Computed values

Crystal & Space group & System & Method & Remark & Result \\
\hline
2H-WTe2 & - & 1 GPa & rev-vdW-DF2 & doubtful: two programs disagree under rev-vdW-DF2 & hole mass (harmonic mean over directions) 0.457 m_e \\
BiCa2KO5 & Immm & - & mBJ & doubtful & hole mass (harmonic mean over directions) 2.977 m_e \\
Hf2ZrTiO8 & Pmm2 & - & r²SCAN & - & hole mass (harmonic mean over directions) 2.774 m_e \\
LaLiCdAs2 & P3m1 & +0.75% biaxial strain in the (0001) plane & SCAN & - & hole mass (harmonic mean over directions) 0.252 m_e \\
LuI3 & P6_3/m & +3.6% shear, axes [0001] and [11-20] & rev-vdW-DF2 & - & hole mass (harmonic mean over directions) 0.446 m_e; energy relative to the unstrained cell 1.636 meV/atom; shear stress 0.353 GPa \\
PdTe2Br6 & P-1 & - & LDA & doubtful & hole mass (harmonic mean over directions) 1.712 m_e \\
CaTlO6I & P312 & - & r2SCAN-L & doubtful & hole mass (harmonic mean over directions) 5.563 m_e \\
CdMgLi2Sb2 & P-4m2 & - & LDA & - & hole mass (harmonic mean over directions) 0.154 m_e; shear modulus (Hill average) 26.85 GPa; Young's modulus (Hill average) 67.19 GPa; elastic constant C11 85.04 GPa; elastic constant C12 20.55 GPa \\